Q: What does r2SCAN+rVV10 give for an unsupported 8-cation-layer (001) slab cleaved from ferroelectric o-ZrO2 (Pca21) (polar axis [001], adsorbed species: OH⁻ (positive face) and H⁺ (negative face), 1 each per 27 Å²) (remark: not checked against measurements)?
A: The tensile (+) or compressive (−) surface stress along the cell's 5.06 Å axis is 2.21 N/m, the transverse surface stress (90° to the 5.06 Å cell axis, tensile > 0) is -0.18 N/m and the absolute in-plane shear surface stress parallel to the 5.06 Å cell edge is 2.35 N/m.

Q: What does r2SCAN+rVV10 give for a substrate-free Hf0.5Zr0.5O2 film 8 cation layers thick, cut parallel to the (110) plane of the tetragonal P42/nmc crystal (bare slab with cations ordered in alternating Hf and Zr planes, Miller indices for a 3.6 × 3.6 × 5.2 Å cell) (remark: not checked against measurements; it may have no barrier to the lower form; only metastable)?
A: The tensile (+) or compressive (−) surface stress along the cell's 5.06 Å axis is 2.63 N/m, the transverse surface stress (90° to the 5.06 Å cell axis, tensile > 0) is 5.02 N/m and the absolute in-plane shear surface stress parallel to the 5.06 Å cell edge is 0.03 N/m.